Calculated properties

hexagonal Ge1 Mn6 Nd1 Si5 (space group P6mm) was studied in MACE-MPA-0 (machine-learned potential), where its speed of sound (shear waves, polycrystal) equals 3.428 km/s and its Debye temperature ΘD from the average sound velocity equals 471.3 K.
Within SevenNet-l3i5 (machine-learned potential), In5Al3P3Sb5 (space group Pm) is found to have a speed of sound (shear waves, polycrystal) of 2.069 km/s and a Debye temperature ΘD from the average sound velocity of 221.6 K.
AlGaPAs (space group Pm) was studied in PBEsol, where its speed of sound (shear waves, polycrystal) equals 3.389 km/s and its Debye temperature ΘD from the average sound velocity equals 403.3 K.
orthorhombic Ta1 Ti1 W2 (space group Cmm2) was studied in LDA, where its speed of sound (shear waves, polycrystal) equals 2.234 km/s and its Debye temperature ΘD from the average sound velocity equals 297.3 K.
Within PBEsol, cubic Cl6 Cs1 Pd1 Rb1 (space group F-43m) is found to have a speed of sound (shear waves, polycrystal) of 1.413 km/s and a Debye temperature ΘD from the average sound velocity of 154.1 K.
Within EAM (force field), monoclinic Ag2 Fe3 Ni1 Pt6 (space group C2/m) is found to have a speed of sound (shear waves, polycrystal) of 2.016 km/s and a Debye temperature ΘD from the average sound velocity of 282.4 K.
monoclinic Ag1 Au2 Pt3 (space group C2) was studied in EAM (force field), where its speed of sound (shear waves, polycrystal) equals 1.510 km/s and its Debye temperature ΘD from the average sound velocity equals 203.7 K.
Within revPBE, L12-ordered CuPt3 is found to have a speed of sound (shear waves, polycrystal) of 1.816 km/s and a Debye temperature ΘD from the average sound velocity of 247.0 K.
rhombohedral ordered Na0.75Li0.25Br0.25Cl0.75 (space group R3m) was studied in PBE, where its speed of sound (shear waves, polycrystal) equals 1.461 km/s and its Debye temperature ΘD from the average sound velocity equals 160.0 K.
orthorhombic Al1 B2 In2 Sb5 (space group C222_1) was studied in PET-OMat-S (machine-learned potential), where its speed of sound (shear waves, polycrystal) equals 2.251 km/s and its Debye temperature ΘD from the average sound velocity equals 248.4 K.
In4AsPN2 (space group P-42m) was studied in r2SCAN+rVV10, where its speed of sound (shear waves, polycrystal) equals 2.409 km/s and its Debye temperature ΘD from the average sound velocity equals 293.5 K.
Within PBE, tetragonal H4 Li1 Na1 Pt1 (space group I-4m2) is found to have a speed of sound (shear waves, polycrystal) of 1.526 km/s and a Debye temperature ΘD from the average sound velocity of 224.7 K.
Within PET-OMat-S (machine-learned potential), Ru3TiAl2 (space group P-3m1) is found to have a speed of sound (shear waves, polycrystal) of 3.368 km/s and a Debye temperature ΘD from the average sound velocity of 465.5 K.